DFT results

Within DD-RSH-CAM, ThSnTe$_{3}$ (space group P2$_{1}$/m) is found to have a calculated smallest direct gap of 0.958 eV.